DFT results

compound  symmetry  system  method  remark  surface energy [J/m2]
(31-1)-oriented AsP3Sn2Zn2 surface  No. 5  -  r2SCAN  may be polar  0.90
(121)-oriented Ga2Li surface  No. 74  -  r2SCAN  -  0.75
Na8Li(CN2)3(N3)3  Pm-3m  (211) surface  r2SCAN  -  0.90
(110)-oriented AlLi2Mg12O16Sc surface  No. 123  -  r2SCAN+rVV10  -  1.23
(110)-oriented Au3Hg surface  No. 221  -  r2SCAN  -  0.67
(031)-oriented molybdenum triiodide surface  No. 59  -  r2SCAN+rVV10  -  0.15
(01-12)-oriented Cu2S2Sr surface  No. 164  -  r2SCAN  -  0.41
(321)-oriented Bi4Cu3La3 surface  No. 220  -  r2SCAN  may be polar  0.97